{"formula": "vacancy-ordered double perovskite cesium hexachlorohafnate", "case": "Te at the Cl position, 1 out of 24", "xc": "GGA-PBE", "energy of substitution [eV]": 3.5}
{"formula": "tetralithium orthosilicate", "sg": "P-1", "case": "F at the O position (site 2 of 4), 1 out of 16", "xc": "PBEsol+D3", "theoretical widest gap in the density of states around EF [eV]": 4.272, "theoretical energy gap between occupied and unoccupied states [eV]": 0.000}